First-principles data

Ag1 Li1 O1 [P6₃/mmc, no. 194] was studied in DFT (LDA) (remark: doubtful), where its density of states within about 0.2 eV of the Fermi energy equals 0.143 states/eV per atom.